Calculated properties

According to r2SCAN+rVV10, tricarbonyl(cycloheptatriene)molybdenum adsorbed on a full inhibitor layer of butanal (bound by butanal → C4H7O* + ½ H2; 4.0 per nm²) on W(110) (clean surface) (in-plane cell area 1.48 nm²) has a shortest distance from the molecule's H to an inhibitor's H of 2.20 Å, a height of the precursor's Mo above the undisturbed layer's top heavy atom of 2.3 Å and a net Bader charge of the adsorbed molecule of -0.01 e. At the HSE06-D3(BJ)//r2SCAN+rVV10 level, H2O adsorbed on a full inhibitor layer of butanoic acid (bound by nPrCOOH + OH* → C4H7O2* + H2O; 3.4 per nm²) on amorphous SiO2 with 4.1 OH per nm² (1.45 nm² cell) (remark: r2SCAN+rVV10 missed its lab check on layers' densities and losses; one patch of a glass that a learned potential made; the slab has a lower form) shows a molecular adsorption energy (negative if bound) of -0.45 eV. At the transition-state theory on rev-vdW-DF2//r2SCAN+rVV10 level, the reaction Ru(EtCp)2 → Ru(EtCp)* + EtCp* (Ru(EtCp)2 = bis(ethylcyclopentadienyl)ruthenium) on bare amorphous HfO2 substrate (1.19 nm² slab cell, gas phase at 10 Pa) (remark: this method missed its lab check on sticking probabilities; a lower path may exist; crowded by its periodic images; one patch of a glass that a learned potential made) shows a Arrhenius activation energy of the reaction from the adsorbed state (250 °C) of 2.41 eV, a log10 of the rate constant of the reaction from the adsorbed state in s⁻¹ (250 °C) of -10.0 and a log10 of the forward rate per site in s⁻¹, ignoring the reverse reaction (250 °C) of -12.6. According to transition-state theory on r2SCAN+rVV10, the reaction [C2H5S]* + Mo(CO)6 → [C2H5S]Mo(CO)5* + CO at a full inhibitor layer of ethanethiol (bound by EtSH → C2H5S* + ½ H2; 5.0 per nm²) on bare TiN(100) (1.78 nm² cell, gas at 10 Pa) (remark: not checked against measurements; an unconfirmed saddle; its electronic state is in doubt; other bonds change too; with estimated vibrations) has a Arrhenius activation energy of the reaction from the adsorbed state (250 °C) of 1.43 eV, a log10 of the prefactor of the reaction from the adsorbed state in s⁻¹ (250 °C) of 10.6 and a log10 of the rate constant of the reaction from the adsorbed state in s⁻¹ (250 °C) of -3.2. At the transition-state theory on r2SCAN+rVV10 level, the reaction C4H9S* → C4H9* + S* at a full inhibitor layer of butanethiol (bound by BuSH → C4H9S* + ½ H2; 6.1 per nm²) on Cu(111) (clean surface) (in-plane cell area 1.48 nm²) (remark: this method missed its lab check on layers' densities and losses; the product can fall back, so it assumes a further step that takes 1 s; the products may lie far above their lowest places; with estimated vibrations) shows a log10 of the net rate per site in s⁻¹, ignoring competing reactions (150 °C) of -16.2. According to r2SCAN+rVV10, the reaction [C6H17N2Si]* + Ru(acac)3 → acac* + [C6H17N2Si]Ru(acac)2* (Ru(acac)3 = tris(acetylacetonato)ruthenium) at a full inhibitor layer of bis(dimethylamino)dimethylsilane (bound by SiMe2(NMe2)2 → SiC6H17N2* + ½ H2; 1.9 per nm²) on Ru(0001) (clean surface) (in-plane cell area 1.57 nm²) (remark: not checked against measurements; from a constrained structure, not a true saddle) has a transition-state energy (relative to the separated reactants) of 2.18 eV and an activation barrier (from the adsorbed state) of 3.26 eV.